Simulation summary

At the LDA level, a bilayer of H-MoSeTe (Se-Mo-Te from the bottom) on H-MoSeTe (Te-Mo-Se from the bottom) sliding from AbA BcB to AbA CaC stacking (sites lettered from the bottom, anions in capitals) (remark: the same calculation in r2SCAN+rVV10 missed its lab check) shows a Frenkel–Kontorova width of a shear-type domain wall of 3.18 nm.

According to r2SCAN+rVV10, the band of the Al-O stretch of OH bonded to Al and Hf (one mode per cell) at the reacting site after the step O-H* + Hf(NMe2)4 → O-Hf(NMe2)3* + HNMe2 on saturated AlN(10-10) with one Al–OH bond per topmost Al and one N–H bond per topmost N (0.9 nm² cell) (remark: noisy force constants; the product may have lower forms) has a bond-parallel Cartesian force constant k_∥ between the two bonded atoms of 16.5 eV/Å².

At the PBEsol level, interstitial N at the coincidence interface of Al3Sc(111) with N-terminated wurtzite AlN(000-1) (one solute atom per 1.16 nm², matched at 4:13 surface cells, rotated by 13.9°, AlN strained by 3.2% and 3.2%) (remark: the same calculation in r2SCAN missed its lab check; an idealized interface, with no sites tried inside the AlN; the fracture surfaces are metastable; the conductor would break within itself first; includes a transfer of charge that parted faces wouldn't have) shows a Rice-Wang embrittlement energy per solute atom, signed negative for embrittlers and positive for cohesion enhancers, solute ending up on the AlN fracture surface of 1.24 eV.

According to binary-encounter-Bethe (BEB) theory on G0W0 levels//ωB97X-D3(BJ), gaseous Si(NMe2)3 (name: tris(dimethylamido)silicon) (remark: not checked against measurements) has a total electron impact ionisation cross-section at 8 eV of 0.275 Å², a total electron impact ionisation cross-section at 10 eV of 1.24 Å², a total electron impact ionisation cross-section at 12 eV of 2.49 Å², a total electron impact ionisation cross-section at 15 eV of 5.22 Å², a total electron impact ionisation cross-section at 20 eV of 11.7 Å² and a total electron impact ionisation cross-section at 30 eV of 21.1 Å².

According to harmonic transition-state theory on RPBE//rev-vdW-DF2, the reaction Ir(MeCp)(chd)* + O* → Ir(MeCp)* + cyclo[CH(O)CHCH2CH2CHCH]* on Ir(211) (chd: 1,3-cyclohexadiene) (remark: an adsorbate's ring lies on the surface, and has nearly left its metal; a much lower path may exist; only an estimate, as no saddle converged) has a log10 k_fwd (s⁻¹ per site, unit coverages) at 200 °C of -17.3, a log10 k_fwd (s⁻¹ per site, unit coverages) at 300 °C of -11.9 and a log10 k_fwd (s⁻¹ per site, unit coverages) at 400 °C of -8.2.

At the r2SCAN+rVV10 level, a shorted capacitor of tetragonal (P4mm) BaTiO3 (001) between Pt(001) electrodes (17 cation planes thick, ending in BaO, fcc Pt strained to fit the film, abrupt single-domain model, with Sr in place of all the outermost cations at its top interface, polarized toward the top interface) (remark: not checked against measurements) shows an E_z in the film (+z along the out-of-plane polarization) of -0.3 MV/cm.

At the r2SCAN ΔSCF on HSE06 geometries level, an O atom (bonded to 1 Al at 1.78 Å, 1 Ga at 1.88 Å and 1 In at 2.23 Å; 2.0 Å from the defect's centre; 0.5 Å into the amorphous InGa3Zn2O8 from the interface) at an O vacancy (charge 0; 0.2 Å into the amorphous InGa3Zn2O8 from the interface) in a stack of Al2O3 on InGa3Zn2O8 (both amorphous) (remark: atoms' shifts narrowly missed their lab check; one small model of the interface) shows an O 1s CLS vs. the same atom with the defect absent of -0.49 eV.

At the r2SCAN+rVV10//rev-vdW-DF2 level, SiH2I2* → SiH2I* + I* on the Si-terminated tetragonal MoSi2(112) surface with 1.8 C6H6/nm² preadsorbed (1.65 nm² cell) (remark: the same calculation in rev-vdW-DF2 missed its lab check on clean surfaces' barriers) shows an E_a from the adsorbed reactant of 0.42 eV and an E_a,app (from the gas-phase reactant) of -0.27 eV.

According to PBEsol, the band of the antisymmetric C-H stretch of CH3 bonded to N (the highest in wavenumber of 3 such; one mode per cell) at the reacting site before the step O-H* + (O)2Hf(NEtMe)2* → (O)3Hf(NEtMe)* + HNEtMe (earlier: Hf(NEtMe)4 binds at O-H and loses NEtMe as HNEtMe, then the grafted group loses NEtMe as HNEtMe to another O-H) on amorphous SiO2 with 4.1 OH per nm² (1.5 nm² cell) (remark: one small patch, and a learned potential made the glass) has an average bond length for the stretching mode of 1.102 Å.

At the r2SCAN+rVV10 level, the etch step (*As)2(*AsH)GaBr → the surface without it + GaBr(g) (GaBr leaving; once the site has reacted with 1 HBr) on pristine GaAs(110) (1.35 nm² cell) (remark: not checked against measurements) shows a rxn energy (to sep. products) of 2.91 eV and a desorption energy of the gas-phase product of 1.19 eV.

According to B3LYP-D4/C-PCM with 12 explicit outer waters, the aqueous [Hf(C8H4O4)(OH)2(H2O)3] complex (pentagonal bipyramidal, singlet, ligand bound by 2 carboxyl O; ligand, in any protonation state: phthalate) has an average Hf–O(carboxyl) bond length of 2.156 Å, an average Hf–O(hydroxide) bond length of 2.064 Å, a mean Hf–O(water) bond distance of 2.268 Å, a number of hydrogen bonds donated to outer-sphere water molecules of 6 and a number of hydrogen bonds accepted from outer-sphere water molecules of 7.

At the DD-PBE0 on r2SCAN geometries level, an added Co atom in a-Al3O3N (charge +2, Fermi level at mid-gap, mean over cells' lowest sites) (remark: not checked against measurements; a learned potential made the glass; the glass settled further in some cells) shows a solution energy (atomic Co reference) of -2.39 eV.

According to HSE06 on r2SCAN geometries, an O atom (bonded to 2 Ga and 1 Zn; 3.83 Å from the defect) at interstitial H (charge -1; as a hydroxyl; nearest metals Ga at 2.4 Å, Ga at 2.6 Å, Ga at 2.9 Å, Zn at 3.0 Å and Ga at 3.1 Å) in amorphous oxide of Ga and Zn in the atomic ratio 2:1 (remark: such values missed their lab check; a learned potential made the glass; metals trap two of the electrons) has a ¹⁷O C_Q of 5.74 MHz.

At the PBEsol level, a single Ag_ad on W(110) + 0.5 ML O (2×1 adlayer in 3-fold hollows) (unreacted with the surface) (remark: the same calculation in r2SCAN+rVV10 missed its lab check) shows a binding energy relative to the free atom (positive = bound) of 2.46 eV.

At the r2SCAN on HSE06 geometries level, a pair made of a Ti dopant on a Hf site and a Lu dopant on a Hf site in monoclinic HfO2 [P21/c] (charge 0, spin 1/2, about C1 symmetry, nucleus: O with 1 Ti at 1.82 Å, 1 Hf at 2.19 Å and 1 Lu at 2.24 Å, 2.58 Å from the atom with the most spin) shows a site spin magnetisation (Voronoi-cell integration) of 0.109 electrons.

According to HSE06, Ag_i diffusion in sinoite (Si2N2O) (path: the lowest for long-range travel along one line, charge 0) (remark: the supercell may bias an open shell's anisotropy; not checked against measurements) has a slope of migration energy vs. tensile biaxial strain in the (001) plane of -55 meV/% and a slope of the hopping barrier versus tensile strain for uniaxial loading along [100] of -2 meV/%.

According to r²SCAN, antipolar orthorhombic (Pbca) ZrO2 doped with 6.25 cat.% Nd, charge-compensated by oxygen vacancies on 1.56% of the O sites (clamped to the polar phase's (001) plane at -2% biaxial strain, in its own lowest orientation, one quasi-random Zr30Nd2O63 cell) (remark: not checked against measurements) has a smallest of the three pseudocubic lattice parameters of 4.994 Å, an intermediate pseudocubic lattice parameter of 5.205 Å and a long-axis lattice parameter of the pseudocubic cell of 5.303 Å.

According to r²SCAN, an O atom (bonded to 3 In and 1 Ga; 2.88 Å from the defect) at an O vacancy holding two H (charge 0; as two H on metals; the missing O was bonded to 3 In and 1 Zn; nearest metals In at 2.0 Å, In at 2.1 Å, Zn at 2.5 Å, In at 2.6 Å and Zn at 3.2 Å) in In-Ga-Zn oxide (amorphous, 2:1:3 metal atomic ratio) (remark: not checked against measurements; a learned potential made the glass; with the core hole its sign may differ) has an initial-state O 1s core-level binding energy shift relative to the O average in the defect-free film of -0.14 eV and a defect-induced initial-state shift in the O 1s binding energy of the same atom of -0.01 eV.

At the LDA level, wz-ZnO with Ga and compensating vacancies on 12.5% and 6.25% of the cation lattice sites, respectively (stress-free, one quasi-random Zn39Ga6O48 cell) (remark: not checked against measurements) shows a k_t^2 of 9.7 %.

According to r2SCAN on HSE06 geometries, a pair made of a S dopant on an O site and a S dopant on an O site in wurtzite ZnO [P63mc] (charge +1, spin 1/2, about Cs symmetry, nucleus: Zn with 3 O at 1.94 to 1.95 Å and 1 S at 2.28 Å, 2.28 Å from the atom with the most spin, mean of 2 alike) (remark: this charge is never the stable one; the isotropic part lacks core polarization) has a ⁶⁷Zn Fermi contact parameter a of -7.26 MHz and an axial hyperfine parameter b(⁶⁷Zn) (where A∥ = a + 2b) of -0.86 MHz.

According to r2SCAN-D4//ωB97X-D3(BJ), the product complex (PC) for the ligand exchange HfH2Cl2(g) + SiH4(g) → HfH3Cl(g) + SiH3Cl(g) (singlet) (remark: not checked against measurements) has a 298 K enthalpy referenced to the isolated reactants of 93.3 kJ/mol.

At the r2SCAN+rVV10 level, a free-standing (101) film of 3 cation layers cut from rutile (P42/mnm) SnO2 (bare) (remark: not checked against measurements; the k-mesh can miss a band edge) shows an IP (average of both sides) of 7.49 eV, an electron affinity χ (two-surface average) of 6.19 eV and a calculated energy band gap (counting any surface states) of 1.29 eV.

According to HSE06, a pair made of a Ca dopant on a Ga site and a B dopant on a Ga site in wurtzite GaN (in its lowest form at each charge) (remark: not checked against measurements) has an ε(0/-1) − E_VBM at ΔV/V = -1.5% (hydrostatic) of 1.044 eV, an ε(0/-1) − E_VBM at ΔV/V = +1.5% (hydrostatic) of 1.148 eV, an ε(0/-1) − E_VBM at +2% biaxial (001) strain of 1.032 eV, a Fermi level above E_V at which the stable charge state changes between 0 and -1, for the lowest-energy defect orientation at -1% strain under uniaxial stress along [100] of 1.039 eV and a Fermi level above E_V at which the stable charge state changes between 0 and -1, for the lowest-energy defect orientation at +1% strain under uniaxial stress along [100] of 1.075 eV.

According to RPBE, Ta-doped Σ13 (510)[001] symmetric tilt grain boundary in fcc Cu (one solute atom per 0.98 nm²) (remark: only its sign in r2SCAN was checked against measurements) has a Rice-Wang strengthening energy per solute atom (positive = strengthening, negative = embrittling), solute left at its as-cleaved site of 1.63 eV.